DFT-r2SCAN run on amorphous gallium-tin oxide with a cation ratio of Ga:Sn = 1:1 (remark: a learned potential made the glass; not checked against measurements) finished: proportion of Sn atoms with CN = 5 = 21 %, proportion of Sn atoms with CN = 6 = 77 %, proportion of Sn atoms with CN = 7 = 2 %